Simulation summary

K2NiF4-type calcium orthosilicate, As dopant on a Si site, defect formation energy minimized over growth conditions
functional: r2SCAN with HSE06 band edges
formation energy with Fermi level in mid gap: 1.24 eV

IGZO (Cmcm), O vacancy, 8g site at (0.24, 0.51, 0.25), under growth conditions most favorable to the defect
functional: r2SCAN with HSE06 band edges
formation energy with Fermi level in mid gap: 0.22 eV

BaZnGaF7 (P2_1/c), F vacancy, 4e site, x = 0.02, y = 0.52, z = 0.73, in the growth limit that most favours the defect
functional: r2SCAN with HSE06 band edges
remark: further charges may be stable
formation energy with Fermi level in mid gap: -0.11 eV

VO(PO4) (P4/n), V vacancy, in the growth that favours it most
functional: r2SCAN+rVV10 with HSE06 band edges
remark: further charges may be stable
formation energy with Fermi level in mid gap: 7.06 eV

YIrF6 (R-3), O dopant on a F site, defect formation energy minimized over growth conditions
functional: r2SCAN with HSE06 band edges
remark: further charges may be stable
formation energy with Fermi level in mid gap: 1.42 eV

ZnTi(BO3)2 (P21/c), interstitial H, in the growth that favours it most
functional: r2SCAN with HSE06 band edges
remark: further charges may be stable
formation energy with Fermi level in mid gap: 0.00 eV

zinc-blende gallium mononitride (F-43m), C dopant on a N site, defect formation energy minimized over growth conditions
functional: r2SCAN with HSE06 band edges
remark: further charges may be stable
formation energy with Fermi level in mid gap: 2.09 eV

PtOF2 (Pca2_1), F vacancy, 4a site at x = 0.15, y = 0.38, z = 0.12, in equilibrium with the competing phases the host would decompose into
functional: r2SCAN+rVV10 with HSE06 band edges
remark: further charges may be stable
formation energy with Fermi level in mid gap: 0.43 eV